Calculated properties

non-crystalline Si–Te (50 at.% Si and 50 at.% Te)
functional: r²SCAN+rVV10
remark: a learned potential made the glass
specific heat capacity in the harmonic approximation at 100 K: 0.184 J g⁻¹ K⁻¹
specific heat capacity in the harmonic approximation at 150 K: 0.228 J g⁻¹ K⁻¹
specific heat capacity in the harmonic approximation at 200 K: 0.257 J g⁻¹ K⁻¹
specific heat capacity in the harmonic approximation at 250 K: 0.275 J g⁻¹ K⁻¹
specific heat capacity in the harmonic approximation at room temperature: 0.287 J g⁻¹ K⁻¹
specific heat capacity in the harmonic approximation at 400 K: 0.300 J g⁻¹ K⁻¹

amorphous W67Ni33
functional: r2SCAN
remark: a learned potential made the glass; some cells are partly ordered
DC electrical resistivity at room temperature in the Kubo–Greenwood formalism: 140 μΩ-cm